Formula & Case & Method & Remark & Result \\
\hline
CH$_2$CH* → CH$_2$C* + H* on Ir(111) & - & harmonic transition-state theory on rev-vdW-DF2 & this method missed its lab check on barriers & log10 k$_f$(200 °C) in s⁻¹ 12.1; log10 k$_f$(300 °C) in s⁻¹ 12.3; log10 k$_f$(400 °C) in s⁻¹ 12.5; 300 °C reverse rate constant per site at unit coverages, log10(k/s⁻¹) 7.3 \\
reaction Ti(CH3CH(CH3)O)* → Ti(CH3C(CH3)O)* + H* on N/Ti-terminated TiN(100) & - & harmonic transition-state theory on RPBE//rev-vdW-DF2 & the barrier may be too low, as DFT didn't follow the whole path & log10 k$_f$(200 °C) in s⁻¹ 5.6; log10 k$_f$(300 °C) in s⁻¹ 6.9; log10 k$_f$(400 °C) in s⁻¹ 7.8; 300 °C reverse rate constant per site at unit coverages, log10(k/s⁻¹) 13.0 \\
reaction TiCpCl3* → TiCl3* + (Cp)* on Al-terminated Al3Ti(110) & - & harmonic transition-state theory on RPBE//rev-vdW-DF2 & only an estimate, as no saddle converged & log10 k$_f$(200 °C) in s⁻¹ 0.1; log10 k$_f$(300 °C) in s⁻¹ 2.2; log10 k$_f$(400 °C) in s⁻¹ 3.7; 300 °C reverse rate constant per site at unit coverages, log10(k/s⁻¹) 2.5; reactive sticking coefficient at 300 °C (log10) -14.2 \\
Mo(C$_2$H$_5$)Br$_3$* → Mo(C$_2$H$_4$)Br$_3$* + H* on Mo(110) & - & harmonic transition-state theory on r2SCAN+rVV10//rev-vdW-DF2 & the same calculation in rev-vdW-DF2 missed its lab check on barriers & log10 k$_f$(200 °C) in s⁻¹ 7.4; log10 k$_f$(300 °C) in s⁻¹ 8.4; log10 k$_f$(400 °C) in s⁻¹ 9.1; 300 °C reverse rate constant per site at unit coverages, log10(k/s⁻¹) -0.2 \\
PO* + * → O* + P* on Ni/Si-terminated NiSi(111), with * a surface site & - & harmonic transition-state theory on rev-vdW-DF2 & this method missed its lab check on barriers; no saddle, as the path falls straight to the products & log10 k$_f$(200 °C) in s⁻¹ 10.2; log10 k$_f$(300 °C) in s⁻¹ 10.7; log10 k$_f$(400 °C) in s⁻¹ 11.0; 300 °C reverse rate constant per site at unit coverages, log10(k/s⁻¹) 3.8 \\
CH$_3$NC* → CH$_2$NC* + H* on W(110) & - & harmonic transition-state theory on RPBE//rev-vdW-DF2 & - & log10 k$_f$(200 °C) in s⁻¹ 3.2; log10 k$_f$(300 °C) in s⁻¹ 4.8; log10 k$_f$(400 °C) in s⁻¹ 5.9; 300 °C reverse rate constant per site at unit coverages, log10(k/s⁻¹) 5.7 \\
the reaction chain-C6* → CCCCC* + C* on Al/Co-terminated CoAl(110) & chain-C6: a chain of bare carbon atoms & harmonic transition-state theory on r2SCAN+rVV10//rev-vdW-DF2 & the same calculation in rev-vdW-DF2 missed its lab check on barriers; the slab's lower magnetic state isn't used & log10 k$_f$(200 °C) in s⁻¹ -0.4; log10 k$_f$(300 °C) in s⁻¹ 1.8; log10 k$_f$(400 °C) in s⁻¹ 3.4; 300 °C reverse rate constant per site at unit coverages, log10(k/s⁻¹) 1.8 \\
SiOC(CH$_3$)(CHC(CH$_3$)(O))(a) fragmentation to acac(a) + Si(a) on (211)-oriented rhodium & acac: acetylacetonate & harmonic transition-state theory on rev-vdW-DF2 & this method missed its lab check on barriers & log10 k$_f$(200 °C) in s⁻¹ 3.5; log10 k$_f$(300 °C) in s⁻¹ 5.3; log10 k$_f$(400 °C) in s⁻¹ 6.5; 300 °C reverse rate constant per site at unit coverages, log10(k/s⁻¹) 6.9 \\